When the (112) surface of Ca3 Se4 Sn1 (space group P4/mmm) is calculated with r2SCAN+rVV10, the specific surface energy is 0.6 J/m^2.
We ran r2SCAN on the (110) surface of N2 Zn1 Zr1 (space group Pna21) (remark: may be polar) and found that its specific surface energy is 1.7 J/m^2.
When the (101) surface of Sn1 Te5 (space group C2) is calculated with r2SCAN, the specific surface energy is 0.1 J/m^2.
We ran r2SCAN on the (201) surface of Al2 Ba1 Cu3 (space group Cmmm) and found that its specific surface energy is 0.8 J/m^2.
When the (111) surface of As7 Ga8 Sb1 (space group F-43m) is calculated with r2SCAN+rVV10 (remark: may be polar), the specific surface energy is 1.1 J/m^2.
When the (130) surface of Sc3PN (space group Cmcm) is calculated with r2SCAN, the specific surface energy is 1.1 J/m^2.
We ran r2SCAN on the (101) surface of Fe1 O7 Sb1 Y2 (space group Imma) and found that its specific surface energy is 1.4 J/m^2.
When the (101) surface of Ag2CdSiO4 (space group I-4) is calculated with r2SCAN, the specific surface energy is 0.6 J/m^2.
When the (0001) surface of Ag18 Fe1 N6 O18 Se5 (space group P3) is calculated with r2SCAN, the specific surface energy is 0.5 J/m^2.
When the (111) surface of Ac2 In1 Te1 (space group Fm-3m) is calculated with r2SCAN, the specific surface energy is 0.4 J/m^2.
When the (100) surface of double perovskite Ba2CaMoO6 is calculated with r2SCAN, the specific surface energy is 1.0 J/m^2.
When the (20-21) surface of Rh3 Sn2 (space group P-3m1) is calculated with r2SCAN, the specific surface energy is 1.2 J/m^2.
We ran LDA on the (11-22) surface of B2 La1 Ni8 Sr1 (space group P6/mmm) (spin-paired calculation) and found that its specific surface energy is 2.0 J/m^2.
We ran r2SCAN+rVV10 on the (10-14) surface of CaZrNi2As2 (space group P63/mmc) (no spin) and found that its specific surface energy is 1.4 J/m^2.
We ran PBEsol on the (100) surface of Ge3 In2 Mg3 (space group Pnma) and found that its specific surface energy is 0.5 J/m^2.
We ran r2SCAN on the (502) surface of LaPtSi (space group P213) and found that its specific surface energy is 1.3 J/m^2.
When the (101) surface of Ba1 Cu1 La1 Te3 (space group Pnma) is calculated with r2SCAN, the specific surface energy is 0.4 J/m^2.
When the (001) surface of NaTeF5 (space group Pnma) is calculated with r2SCAN+rVV10, the specific surface energy is 0.3 J/m^2.
When the (112) surface of Ca1 Nb1 Pd6 (space group P4/mmm) is calculated with r2SCAN, the specific surface energy is 1.6 J/m^2.
When the (201) surface of Co1 Fe1 Si1 (space group Pnma) is calculated with r2SCAN (remark: perhaps lowered by a distortion), the specific surface energy is 1.9 J/m^2.
When the (10-10) surface of In2 Se6 Zn3 (space group R3) is calculated with r2SCAN+rVV10, the specific surface energy is 0.6 J/m^2.
When the (100) surface of Fe11Rh5 (space group P4/mmm) is calculated with r2SCAN, the specific surface energy is 2.6 J/m^2.
We ran r2SCAN on the (102) surface of Ba1 Cd7 Hg16 Mg8 S32 (space group I-42m) and found that its specific surface energy is 0.4 J/m^2.
When the (101) surface of Mo1 Si1 Zr1 (space group Pnma) is calculated with LDA, the specific surface energy is 2.5 J/m^2.
When the (001) surface of La1 Mg1 Ni2 (space group Pmma) (spin-paired calculation) is calculated with r2SCAN, the specific surface energy is 0.7 J/m^2.
We ran r2SCAN on the (11-1) surface of Cs16Hg8I7Br24Cl (space group Cm) and found that its specific surface energy is 0.1 J/m^2.
We ran r2SCAN on the (101) surface of HfMnSi (space group Pnma) and found that its specific surface energy is 2.4 J/m^2.
We ran r2SCAN on the (241) surface of B16 Nb15 Si1 (space group Cmm2) and found that its specific surface energy is 2.9 J/m^2.
We ran PBEsol on the (101) surface of Ge1 Hf1 Mo1 (space group Pnma) and found that its specific surface energy is 2.3 J/m^2.
When the (01-11) surface of Ba1 Mg1 O8 Si2 Sr2 (space group P-3m1) is calculated with r2SCAN (remark: may be polar), the specific surface energy is 1.9 J/m^2.
We ran r2SCAN on the (21-30) surface of Au1 La1 O2 (space group P63/mmc) and found that its specific surface energy is 0.7 J/m^2.
We ran r2SCAN on the (210) surface of silver copper sulfide (space group Pnma) and found that its specific surface energy is 0.3 J/m^2.